Calculated properties

HgSbTeI [Cm, #8] by hybrid DFT (HSE06) -> electron effective mass 0.25 m_e